Crystal & Method & Remark & Segregation energy referenced to the solute's lowest-energy site in bulk Rh (negative values favor segregation) [eV] \\
\hline
Sc migration along the fcc Rh Σ11 (113)[1$\bar{1}$0] symmetric tilt GB & DFT-PBEsol & the same calculation in r2SCAN missed its lab check & -0.27 \\